First-principles data

r²SCAN+rVV10 predicts that sinhalite (MgAlBO4) has a net moment of 0.00 μB/atom.
r²SCAN+rVV10 predicts that SrPo (space group Fm-3m, no. 225) has a net moment of 0.00 μB/atom.
DFT-r2SCAN gives Ti5VC6 (space group C2/m, no. 12) a net moment of 0.00 μB/atom.
DFT-r2SCAN gives ScZrSn (space group P4/nmm, no. 129) a net moment of 0.00 μB/atom.
DFT-r2SCAN predicts that MgCdZn2S4 (space group Pc, no. 7) has a net moment of 0.00 μB/atom.
vdW-DF-cx predicts that SiS (space group Pnma, no. 62) has a net moment of 0.00 μB/atom.
DFT-r2SCAN gives orthorhombic YP5O14 a net moment of 0.00 μB/atom.
DFT-r2SCAN gives SrCu4As2 (space group R-3m, no. 166) a net moment of 0.00 μB/atom.
DFT-r2SCAN gives Na4Ge2Te5 (space group P-1, no. 2) a net moment of 0.00 μB/atom.
DFT-r2SCAN predicts that kesterite Cu2ZnGeTe4 has a net moment of 0.00 μB/atom.
r²SCAN+U gives α-MnMoO4-type CrVO4 (space group C2/m, no. 12) a net moment of 0.00 μB/atom.
DFT-r2SCAN gives AgCuNiSnO4 (space group P2/m) a net moment of 0.00 μB/atom.
r²SCAN+rVV10 predicts that HgZnSe2 (space group R3m) has a net moment of 0.00 μB/atom.
DFT-r2SCAN predicts that Li12ZnNb14O42 (space group P1) has a net moment of 0.00 μB/atom.
r²SCAN+rVV10 gives Cu2Al2Se3S (space group C2, no. 5) a net moment of 0.00 μB/atom.
DFT-r2SCAN predicts that ZrNbO4 (space group C2/m, no. 12) has a net moment of 0.00 μB/atom.
DFT-r2SCAN predicts that MgZn3Se4 (space group I-42m, no. 121) has a net moment of 0.00 μB/atom.
r²SCAN+rVV10 gives RbLi2P (space group Pmmn, no. 59) a net moment of 0.00 μB/atom.
DFT-r2SCAN gives BaAu3Bi3 (space group Pmmn) a net moment of 0.00 μB/atom.
DFT-HSE06 predicts that Sc3AlO6 (space group Ia-3, no. 206) has a net moment of 0.00 μB/atom.
HSE06+D3 gives Ga2BiAs (space group I-42d, no. 122) a net moment of 0.00 μB/atom.
r²SCAN+U predicts that Na2Cu5Si4O14 (space group P-1, no. 2) has a net moment of 0.00 μB/atom.
DFT-r2SCAN predicts that Ni3Cu4 (space group I4/mmm) (remark: the magnetic order is undecided) has a net moment of 0.19 μB/atom.
rev-vdW-DF2 predicts that Pd2PtAg (space group Cmmm, no. 65) has a net moment of 0.00 μB/atom.
DFT-r2SCAN gives Mo3Zn2N (space group P4_132, no. 213) a net moment of 0.00 μB/atom.
DFT-r2SCAN predicts that Na4Au3Al (space group I4/mcm, no. 140) has a net moment of 0.00 μB/atom.
DFT-r2SCAN predicts that Li2ZnSe2 (space group P3m1, no. 156) has a net moment of 0.00 μB/atom.
DFT-r2SCAN predicts that V3O2Te4 (space group C2/m, no. 12) (remark: the magnetic order is undecided) has a net moment of 0.61 μB/atom.
r²SCAN+U gives ScV2O6 (space group Cm, no. 8) a net moment of 0.00 μB/atom.
DFT-r2SCAN predicts that Zr4InC2 (space group Cmcm, no. 63) has a net moment of 0.00 μB/atom.
r²SCAN+rVV10 predicts that Th2SbN2 (space group I4/mmm) has a net moment of 0.00 μB/atom.
DFT-r2SCAN predicts that PtGeSe (space group Pca2_1, no. 29) has a net moment of 0.00 μB/atom.